CuFe2(PO4)3 (space group P-1) was studied in r2SCAN+U, where its shear modulus G equals 55 GPa and its modulus of elasticity equals 143 GPa.